compound  space group  case  theory  remark  result
monoclinic HfO₂  P2₁/c  La(Hf)-S(O), charge 0, spin 1/2, on the O site with 3 Hf at a mean 2.08 Å, about C1 symmetry, nucleus: O with 3 Hf at 2.10 to 2.15 Å, 2.55 Å from the atom with the most spin  DD-PBE0 on HSE06 geometries  this charge is never the stable one  isotropic ¹⁷O hyperfine coupling a -10.4 MHz; axial ¹⁷O hyperfine coupling b (A∥ = a + 2b) -6.77 MHz; net spin on the atom (in its Voronoi cell) 0.041 electrons
β-Ga2O3  C2/m  Fe on Ga's site next to Ge on Ga's site, charge 0, spin 2, on the Ga site with 4 O at a mean 1.84 Å and the Ga site with 6 O at a mean 2.00 Å, about C1 symmetry, nucleus: O with 2 Ga at 1.81 Å and 1 Fe at 2.00 Å, 2.0 Å from the atom with the most spin  HSE06  -  isotropic ¹⁷O hyperfine coupling a -13.3 MHz; axial ¹⁷O hyperfine coupling b (A∥ = a + 2b) -1.17 MHz; quadrupole coupling eQVzz/h of ¹⁷O 5.87 MHz; field-gradient asymmetry η 0.42; net spin on the atom (in its Voronoi cell) 0.059 electrons; net s spin on the atom (in its PAW sphere) 0.006 electrons
corundum (Al₂O₃)  -  Cl(O)-Si(Al), charge +1, spin 1/2, about C1 symmetry, nucleus: O with 1 Si at 1.72 Å and 3 Al at 1.89 to 2.15 Å, 1.72 Å from the atom with the most spin  DD-PBE0 on HSE06 geometries  this charge is never the stable one  isotropic ¹⁷O hyperfine coupling a -65.6 MHz; axial ¹⁷O hyperfine coupling b (A∥ = a + 2b) -7.02 MHz; net spin on the atom (in its Voronoi cell) 0.044 electrons
monoclinic ZrO2  P21/c  Si on Zr's site next to a vacancy of O, charge -1, spin 1/2, on the O site with 3 Zr at a mean 2.09 Å, about C1 symmetry, nucleus: O with 1 Si at 1.72 Å and 2 Zr at 2.11 to 2.15 Å, 1.72 Å from the atom with the most spin  HSE06  -  isotropic ¹⁷O hyperfine coupling a -7.44 MHz; axial ¹⁷O hyperfine coupling b (A∥ = a + 2b) -2.02 MHz; quadrupole coupling eQVzz/h of ¹⁷O -2.44 MHz; field-gradient asymmetry η 0.87; net spin on the atom (in its Voronoi cell) 0.028 electrons; net s spin on the atom (in its PAW sphere) 0.001 electrons
hexagonal La₂O₃  -  Ge(La)-Oᵢ, charge +2, spin 1/2, about C1 symmetry, nucleus: O with 1 O at 1.32 Å and 3 La at 2.58 to 3.27 Å, part of the defect and with the most spin  PBEsol on HSE06 geometries  -  isotropic ¹⁷O hyperfine coupling a -19.6 MHz; axial ¹⁷O hyperfine coupling b (A∥ = a + 2b) -78.1 MHz; quadrupole coupling eQVzz/h of ¹⁷O 14.6 MHz; net spin on the atom (in its Voronoi cell) 0.451 electrons
HfZrO4  Pc  C on O's site next to Ta on Hf's site, polar orthorhombic phase, Hf and Zr in alternate (001) planes, charge 0, spin 1/2, on the O site with 2 Hf and 1 Zr at a mean 2.11 Å, about C1 symmetry, nucleus: O with 1 Hf at 2.13 Å, 2 Zr at 2.15 to 2.28 Å and 1 Ta at 2.21 Å, 2.73 Å from the atom with the most spin  DD-PBE0 on HSE06 geometries  this charge is never the stable one  isotropic ¹⁷O hyperfine coupling a -22.0 MHz; axial ¹⁷O hyperfine coupling b (A∥ = a + 2b) -6.36 MHz; quadrupole coupling eQVzz/h of ¹⁷O -2.21 MHz; net spin on the atom (in its Voronoi cell) 0.045 electrons
zincite (ZnO)  -  Cu(Zn)-N(O), charge +3, spin 1/2, about Cs symmetry, nucleus: O with 4 Zn at 1.90 to 2.02 Å, 3.02 Å from the atom with the most spin, mean of 2 alike  PBEsol on HSE06 geometries  may be spin-contaminated  isotropic ¹⁷O hyperfine coupling a -0.92 MHz; axial ¹⁷O hyperfine coupling b (A∥ = a + 2b) -0.92 MHz; quadrupole coupling eQVzz/h of ¹⁷O -1.64 MHz; net spin on the atom (in its Voronoi cell) 0.005 electrons
rutile TiO₂  -  Ir(Ti), charge +3, spin 1, about D2h symmetry, nucleus: O with 3 Ti at 1.94 to 2.00 Å, 4.56 Å from the atom with the most spin, mean of 8 alike  HSE06  the ground state is unsure  isotropic ¹⁷O hyperfine coupling a -0.30 MHz; axial ¹⁷O hyperfine coupling b (A∥ = a + 2b) -0.52 MHz; net spin on the atom (in its Voronoi cell) 0.005 electrons; net p spin on the atom (in its PAW sphere) 0.005 electrons
alpha-quartz SiO₂  -  Ga(Si)-Naᵢ, charge +1, spin 1/2, about C1 symmetry, nucleus: O with 2 Si at 1.59 to 1.62 Å, 2.61 Å from the atom with the most spin  r²SCAN on HSE06 geometries  HSE06, which gave the structure, may spread the hole too far; in a test radical the isotropic part was over 25% off the all-electron value  isotropic ¹⁷O hyperfine coupling a -2.37 MHz; axial ¹⁷O hyperfine coupling b (A∥ = a + 2b) -6.36 MHz